DFT results

AlN (aluminum nitride) in P6₃mc, Al-site Y at an a-type TED, Burgers vector 1/3⟨11-20⟩, line along [0001], glide plane (1-100), core structure: 4 ring, one defect per 10.0 Å of line | HSE06 on r2SCAN geometries (remark: the same calculation in r2SCAN missed its lab check in Si; the clean core has a lower form, which was corrected for) | dislocation binding energy of the defect with charge 0, positive if attractive 3.57 eV